Simulation summary

Rb$_{3}$KMo$_{2}$O$_{8}$ (P$\bar{3}$m1, trigonal)
functional: r²SCAN
VB1–VB2 splitting: 0.00 eV

C$_{8}$H$_{12}$N$_{2}$O$_{3}$ (P2$_{1}$, monoclinic)
functional: r²SCAN+rVV10
VB1–VB2 splitting: 0.00 eV

Li$_{2}$AgRhBr$_{6}$ (R3, rhombohedral)
functional: r²SCAN
VB1–VB2 splitting: 0.00 eV

C$_{10}$H$_{4}$N$_{4}$S$_{4}$ (P2$_{1}$/c, monoclinic)
functional: r²SCAN+rVV10
VB1–VB2 splitting: 0.06 eV

Er2Be2GeO7 (P-421m)
functional: r²SCAN
VB1–VB2 splitting: 0.00 eV

Zr$_{2}$(AsO$_{4}$)$_{2}$(SO$_{4}$) (Cc, monoclinic)
functional: r²SCAN
VB1–VB2 splitting: 0.02 eV

AuInS$_{2}$ (I$\bar{4}$2m, tetragonal)
functional: r²SCAN+rVV10
VB1–VB2 splitting: 0.44 eV

NaO<sub>8</sub>S<sub>2</sub>Sc (C2/m)
functional: r²SCAN
VB1–VB2 splitting: 0.15 eV

Suzuki-type Li$_{6}$MgBr$_{8}$
functional: r²SCAN
VB1–VB2 splitting: 0.00 eV

Na$_{2}$S (P6$_{3}$/mmc, hexagonal)
functional: r²SCAN
VB1–VB2 splitting: 0.67 eV

Mg$_{2}$HgCdSe$_{4}$ (I$\bar{4}$2m, tetragonal)
functional: r²SCAN+rVV10
VB1–VB2 splitting: 0.00 eV

MgHfWO$_{6}$ (P4$_{2}$nm, tetragonal)
functional: r²SCAN
VB1–VB2 splitting: 0.24 eV

UOBr$_{4}$ (I4/m, tetragonal)
functional: r²SCAN+rVV10
VB1–VB2 splitting: 0.12 eV

In$_{3}$GaO$_{6}$ (Ia$\bar{3}$, cubic)
functional: r²SCAN
VB1–VB2 splitting: 0.00 eV

LuAg(SO$_{4}$)$_{2}$ (P2$_{1}$/m, monoclinic)
functional: r²SCAN
VB1–VB2 splitting: 0.00 eV

ZnInPS (R3m, rhombohedral)
functional: r²SCAN
VB1–VB2 splitting: 0.00 eV

C$_{12}$H$_{18}$O$_{2}$S (C2, monoclinic)
functional: r²SCAN+rVV10
VB1–VB2 splitting: 0.00 eV

C$_{11}$H$_{9}$Cl$_{2}$NO$_{6}$ (P$\bar{1}$, triclinic)
functional: r²SCAN+rVV10
VB1–VB2 splitting: 0.04 eV

C$_{6}$H$_{16}$BrN (P2$_{1}$, monoclinic)
functional: r²SCAN+rVV10
VB1–VB2 splitting: 0.00 eV

C$_{17}$H$_{14}$O$_{3}$ (Cmc2$_{1}$, orthorhombic)
functional: r²SCAN+rVV10
VB1–VB2 splitting: 0.00 eV

Li2PbSnCl8 (P-1)
functional: r²SCAN+rVV10
VB1–VB2 splitting: 0.31 eV

K$_{3}$MoN$_{3}$ (Cmcm, orthorhombic)
functional: r²SCAN
VB1–VB2 splitting: 0.00 eV

SrPb$_{2}$UO$_{8}$ (Cmmm, orthorhombic)
functional: r²SCAN
VB1–VB2 splitting: 0.01 eV

BaAgAsS$_{3}$ (C2/m, monoclinic)
functional: r²SCAN+rVV10
VB1–VB2 splitting: 0.14 eV